## As3Ca2Pd4Sb in #115
r²SCAN results
mean atomic volume: 19.9 Å3/atom